PBEsol run on CsK2CuSi4 (cesium potassium copper silicide) (Ama2) finished: formation energy = -0.1 eV/atom
r²SCAN run on Nd2TiN2S2 (I4/mmm) (remark: 4f levels left out) finished: calculated least direct gap = 0.66 eV
r²SCAN run on Tc-Al compound Tc3Al (P4/mmm) finished: net magnetic moment = 0.0 μB/atom
r²SCAN run on Zr2SnO5 (zirconium tin oxide) (P21/c) finished: density = 5.92 g/cm³, cohesive energy = 6.74 eV/atom